According to HSE06@PBE, trigonal K2BiAsSnS6 [P3] (under biaxial strain of +1% in the (0001) plane) has a computed smallest direct gap of 2.166 eV.